DFT results

| formula | space group | functional | result |
|---|---|---|---|
| MgMn4Ta4Nb4O24 | P2 | r2SCAN+U | absolute value of the spin moment μ_S at the Mn site (SOC included) 4.20 μB |
| rhombohedral Fe7Th2 | R-3m | r2SCAN meta-GGA | absolute value of the spin moment μ_S at the Th site (SOC included) 0.42 μB; total spin magnetic moment with spin-orbit coupling 15.56 μB per formula unit |
| MoWCa2O6 | P21/c | r2SCAN+U | absolute value of the spin moment μ_S at the W site (SOC included) 0.41 μB; absolute value of the spin moment μ_S at the Mo site (SOC included) 1.66 μB |
| OsFeCsO6 | P312 | r2SCAN+U | absolute value of the spin moment μ_S at the Fe site (SOC included) 3.92 μB |
| PaLi2K2S4 | C2/m | r2SCAN meta-GGA | absolute value of the spin moment μ_S at the Pa site (SOC included) 0.85 μB |
| AlWV2 | P4/mmm | r2SCAN meta-GGA | absolute value of the spin moment μ_S at the V site (SOC included) 1.07 μB |
| Sn2AgLa3 | Pnma | r2SCAN meta-GGA | absolute value of the spin moment μ_S at the La site (SOC included) 0.22 μB; total spin magnetic moment with spin-orbit coupling 1.91 μB per formula unit |
| In2Pt9W | P4/mmm | r2SCAN meta-GGA | absolute value of the spin moment μ_S at the W site (SOC included) 0.25 μB |
| SnPuBr5 | P21/m | r2SCAN+rVV10 | absolute value of the spin moment μ_S at the Pu site (SOC included) 4.62 μB; total spin magnetic moment with spin-orbit coupling 4.85 μB per formula unit |
| U3InCs3S8 | R-3m | r2SCAN+rVV10 | absolute value of the spin moment μ_S at the U site (SOC included) 2.12 μB; total spin magnetic moment with spin-orbit coupling 7.18 μB per formula unit |
| Pt6PdV | P4/mmm | r2SCAN meta-GGA | absolute value of the spin moment μ_S at the V site (SOC included) 1.24 μB |
| NpTl8S6 | R-3 | r2SCAN+rVV10 | absolute value of the spin moment μ_S at the Np site (SOC included) 2.82 μB |
| PaAcK2Te4 | P2/m | r2SCAN+rVV10 | absolute value of the spin moment μ_S at the Pa site (SOC included) 1.44 μB; total spin magnetic moment with spin-orbit coupling 1.88 μB per formula unit |
| CoPbNa2O4 | I-4 | r2SCAN+U | absolute value of the spin moment μ_S at the Co site (SOC included) 2.49 μB; total spin magnetic moment with spin-orbit coupling 3.00 μB per formula unit |
| Ni3MoO10Te2 | P212121 | r2SCAN+U | absolute value of the spin moment μ_S at the Ni site (SOC included) 1.69 μB |
| Rb4La3UTe8 | R-3m | r2SCAN+rVV10 | absolute value of the spin moment μ_S at the U site (SOC included) 2.66 μB; total spin magnetic moment with spin-orbit coupling 2.89 μB per formula unit |
| CuMgPtO4 | Imma | r2SCAN+U | absolute value of the spin moment μ_S at the Cu site (SOC included) 0.65 μB |
| Pt12Mn3Ta | P4/mmm | r2SCAN meta-GGA | absolute value of the spin moment μ_S at the Mn site (SOC included) 4.09 μB; total spin magnetic moment with spin-orbit coupling 14.10 μB per formula unit |
| VTaSe4 | C2/m | r2SCAN+rVV10 | absolute value of the spin moment μ_S at the V site (SOC included) 1.58 μB |
| MnInAlTe4 | I-4 | r2SCAN+rVV10 | absolute value of the spin moment μ_S at the Mn site (SOC included) 4.37 μB |
| Pu2Fr2O7 | C2/m | r2SCAN meta-GGA | absolute value of the spin moment μ_S at the Pu site (SOC included) 1.63 μB; total spin magnetic moment with spin-orbit coupling 3.81 μB per formula unit |
| AlGa2Ir2CoZr3 | Amm2 | r2SCAN meta-GGA | absolute value of the spin moment μ_S at the Co site (SOC included) 0.93 μB; total spin magnetic moment with spin-orbit coupling 0.75 μB per formula unit |
| Pu2PaCs3S6 | C2/m | r2SCAN+rVV10 | absolute value of the spin moment μ_S at the Pa site (SOC included) 0.91 μB; absolute value of the spin moment μ_S at the Pu site (SOC included) 4.77 μB; total spin magnetic moment with spin-orbit coupling 11.61 μB per formula unit |
| InAuTiZr | P4mm | r2SCAN meta-GGA | absolute value of the spin moment μ_S at the Ti site (SOC included) 0.75 μB; total spin magnetic moment with spin-orbit coupling 0.82 μB per formula unit |